We ran DFT-HSE06 on a Ti–Si defect pair (Ti_Si–Si_C) in 4H-silicon carbide (4H polytype, charge -1, spin 1/2, on the quasi-cubic site of C and the quasi-cubic site of Si, about Cs symmetry, nucleus: Si with 3 Si at 2.17 Å and 1 Ti at 2.35 Å, part of the defect, 2.35 Å from the atom with the most spin) (remark: the isotropic part lacks core polarization) and found that its ²⁹Si Fermi contact term is 28.0 MHz and its A_dip(²⁹Si) (A∥ = A_iso + 2A_dip) is 0.45 MHz.